Y2ScZr3N6 (C2/m), neutral N interstitial, 36-atom cell / r²SCAN / largest shift of a host atom 0.593 Å
InCu6O8Cl (Fm-3m), neutral In self-interstitial (In_i), 32 atoms/cell / r²SCAN / largest shift of a host atom 2.034 Å